Computed values

r²SCAN+rVV10 run on (2×1)-reconstructed Si(100) surface with each dimer capped by one OH and one H and all OH on the same side of the row, band of the symmetric Mo-O stretch of O bonded to Mo (one mode per cell) at the reacting site after the step O-H* + MoO2Cl2 → O-MoO2Cl* + HCl, A_cell = 1.2 nm² (remark: the product may have lower forms) finished: average length of the stretching bonds = 1.686 Å, interatomic force constant along the bond axis, from the Cartesian Hessian = 48.6 eV/Å²
rev-vdW-DF2 run on amorphous SiO2 with 4.1 OH/nm², band of the Si-O stretch of O bonded to Hf and Si (mixed with the symmetric Hf-O stretch of O bonded to Hf and Si; motion of the slab's own bonds; the highest in wavenumber of 3 such; one mode per cell) at the reacting site after the step O-H* + (O)2HfCl2* → (O)3HfCl* + HCl (earlier: HfCl4 binds at O-H and loses Cl as HCl, then the grafted group loses Cl as HCl to another O-H), A_cell = 1.5 nm² (remark: one small patch, and a learned potential made the glass; the product may have lower forms) finished: average length of the stretching bonds = 1.621 Å